Calculations on SrGeV$_2$O$_8$ [P$\bar{3}$] with PET-MAD-S 1.6+D3(BJ) (machine-learned potential) yield an elastic tensor component C$_{44}$ of 40.73 GPa, a Poisson's ratio (Hill) of 0.137, a polycrystalline longitudinal sound velocity of 4.424 km/s, a shear sound speed (polycrystalline) of 2.869 km/s and a Θ$_D$ (elastic) of 395.3 K.
Calculations on Ru2CoNiAl4 [P4mm] with PET-OMat-S (machine-learned potential) yield an elastic tensor component C$_{44}$ of 114.2 GPa, a Poisson's ratio (Hill) of 0.270, a polycrystalline longitudinal sound velocity of 6.602 km/s, a shear sound speed (polycrystalline) of 3.706 km/s and a Θ$_D$ (elastic) of 525.5 K.
Calculations on HfTiRhAg3 [P4mm] with SevenNet-l3i5 (machine-learned potential) yield an elastic tensor component C$_{44}$ of 52.63 GPa and a Poisson's ratio (Hill) of 0.407.
Calculations on ScIrRu2 [P4/mmm] with MACE-MPA-0 (machine-learned potential) yield an elastic tensor component C$_{44}$ of 115.3 GPa, a Poisson's ratio (Hill) of 0.338, a polycrystalline longitudinal sound velocity of 5.064 km/s, a shear sound speed (polycrystalline) of 2.507 km/s and a Θ$_D$ (elastic) of 338.1 K.